Calculated properties

compound, symmetry, method, result
Mg8Rh2Ir, "C2/m, monoclinic", r2SCAN, Re(ε) at 633 nm -4.9; imaginary dielectric function ε2(633 nm) 15
ordered Mg0.125Zn0.875Se, "F-43m, cubic", r2SCAN + spin-orbit coupling, spin-orbit split-off energy 0.37 eV; spin-orbit-induced spin splitting in the valence band 0.00 meV; SOC-induced conduction-band spin splitting 0.00 meV
CH3Cl3Sn, "Pnma, orthorhombic", r2SCAN+rVV10, band gap pressure coefficient -144 meV/GPa; calculated dE_g/d ln V 1.21 eV; calculated derivative of the smallest direct gap with respect to ln V 1.21 eV; bulk modulus of elasticity 8.4 GPa
CaMgPtGa, "C2/m, monoclinic", r2SCAN, intraband plasma frequency 4.42 eV; √⟨v_F²⟩ 5.81 ×10⁵ m/s; ρ·λ 15.5 ×10⁻¹⁶ Ω m²; minimum plasma energy ħω_p 3.34 eV; largest intraband plasma frequency 5.12 eV; ρλ product along the best axis 11.2 ×10⁻¹⁶ Ω m²
Li2USe3, "C2/m, monoclinic", r2SCAN, total magnetic moment per atom 0.3 μB per atom
PdAlSi, "F-43m, cubic", r2SCAN, bare conduction-electron plasma energy Ep 7.45 eV; energy of the lowest plasmon mode 17.10 eV; localized surface plasmon resonance quality factor −ε1/ε2 at 633 nm 0.94; solar absorptance at zero transmittance 33 %; luminous transmittance T_lum for a 10 nm thin film 67 %; ⟨ε2^inter⟩ (800–2500 nm) 5.2
Y11Rh4In9, "Cmmm, orthorhombic", r2SCAN, DOS(EF) 0.50 per eV per atom
YAuSi, "Pmmm, orthorhombic", r2SCAN, "bare conduction-electron plasma energy Ep 4.39 eV; minimum principal-axis bare plasma energy ħω_p,min 3.71 eV; energy of the lowest plasmon mode 13.82 eV; solar absorptance at zero transmittance 49 %; luminous transmittance T_lum for a 10 nm thin film 34 %; width of the energy range where the principal components of Re ε differ in sign 0.00 eV"